DFT results

With r2SCAN+rVV10, we obtain for CaNi (#166) an exfoliation energy per unit area of 55.8 meV Å⁻², an E_exf of 185 meV atom⁻¹, a monolayer density of states at the Fermi level of 0.66 per eV per atom, a monolayer work function of 3.02 eV and a net magnetisation M of the isolated layer of 0.36 μB per formula unit.
Calculations on V_P in Ba₃(BO₃)P (#194) with r2SCAN with HSE06 band edges (remark: further charges may be stable) yield a number of unpaired electrons in the +2 charge state of 1 and a number of unpaired electrons in the +1 charge state of 0.00.
With DFT-r2SCAN, we obtain for the Co₄Al₃Ge(0 1 0) surface (#47) (top layer Co₂Al₂, then Co₂AlGe) a vacuum work function of 4.7 eV.
With r2SCAN with HSE06 band edges, we obtain for Al on Sn's site in Mg2SnSiP4 (I-4) (remark: further charges may be stable) a (0/-1) acceptor level above the valence band of 0.28 eV and a (0/-1) acceptor level below the conduction band of 2.06 eV.
With r2SCAN+rVV10 with HSE06 band edges, we obtain for Al on Ge's site in GeSeS (P21/c) (remark: further charges may be stable) a FWHM at 300 K of the luminescence from electron capture by a centre of charge 0 of 0.40 eV.
Calculations on a random mixed crystal of Gd₂.₆₆₇Y₀.₃₃₃GaO₆ (#36) with DFT-r2SCAN yield a volume per atom of 14 Å^3/atom.
With r2SCAN+rVV10 with HSE06 band edges, we obtain for V_O in Ba₂OTe (#129) (in the growth environment that most promotes this defect) (remark: further charges may be stable) a formation energy E_f of the defect with charge +2 for a Fermi level at the top of the valence band of -3.83 eV and a formation energy E_f of the defect with charge +1 for a Fermi level at the top of the valence band of -2.27 eV.
Calculations on V_O in Bi₂TeO₆ (#64) (Wyckoff position 8e at (0.25, 0.25, 0.25), chemical potentials fixed by the host's decomposition products) with r2SCAN with HSE06 band edges (remark: By its imaginary polar vibration the perfect crystal would distort at 0 K, and these numbers are for the undistorted form) yield a formation energy E_f of the defect with charge +2 for a Fermi level at the top of the valence band of -2.32 eV.
Calculations on the (111) surface of AuGa2 (Fm-3m) (ending in Ga over Au) with DFT-r2SCAN yield a vacuum work function of 4.4 eV.
Calculations on the Mn₂Ni₃Pt₃(1 1 2) surface (#47) (top layer Mn₂Ni₃Pt₃, then Mn₂Ni₃Pt₃) with DFT-r2SCAN yield an on-site magnetic moment μ of the outermost Mn atoms of 4.10 μ_B and an on-site magnetic moment μ of the outermost Ni atoms of 0.87 μ_B.
Calculations on Mg_Y in CaY₂S₄ (#62) (Wyckoff 4c, x = 0.39, y = 0.25, z = 0.92) with r2SCAN with HSE06 band edges (remark: further charges may be stable) yield a FWHM at 300 K of the luminescence from electron capture by a centre of charge 0 of 0.51 eV.
Calculations on Ca on Y's site in CaY2ZrO6 (R3) (site 3a at 0 0 0.72) with r2SCAN with HSE06 band edges yield a ZPL (e⁻ capture at q = 0) of 5.07 eV, a dFC (electron capture, initial charge state 0) of 1.04 eV, an average phonon energy ⟨ħω⟩ for electron trapping at a defect of charge 0 of 52 meV, a lower-bound Huang-Rhys factor for capture of an electron by the defect with charge 0 of 19.9, a classical barrier for nonradiative electron capture in the 0 charge state of 3.89 eV and a luminescence peak if a centre of charge 0 captures an electron radiatively of 4.03 eV.
With r2SCAN+rVV10, we obtain for C and S on each other's sites in 1T-Ta2CS2 (P-3m1) (charge: 0) an E_f (close antisite pair) of 4.48 eV.
Calculations on the Ba₃MnSb₂O₉(1 1 0) surface (#15) (top layer a half layer of Ba₂Mn₂, then O, from the bulk band edges) with DFT-HSE06 yield a VBM depth below vacuum of 3.8 eV.
With r2SCAN with HSE06 band edges, we obtain for Hᵢ in LiCuCO₃ (#14) (in the growth environment that most promotes this defect) a formation energy E_f of the defect with charge +1 for a Fermi level at the top of the valence band of 0.61 eV, a formation energy E_f of the defect with charge 0 for a Fermi level at the top of the valence band of 1.50 eV and a formation energy E_f of the defect with charge -1 for a Fermi level at the top of the valence band of 3.52 eV.
Calculations on the β-W-type Nb₃In(2 1 1) surface (top layer Nb, then NbIn) with DFT-r2SCAN yield a vacuum work function of 4.0 eV.